{"formula": "LiSnCl3 (lithium tin trichloride)", "sg": "R3c", "case": "neutral Li_i, simulation box of 30 atoms", "xc": "GGA-PBEsol", "remark": "doubtful: the run may have ended in a false, metastable or unconverged electronic or spin state", "cell spin magnetic moment [Bohr magnetons]": 0.000, "maximum atom-resolved spin moment [Bohr magnetons]": 0.000}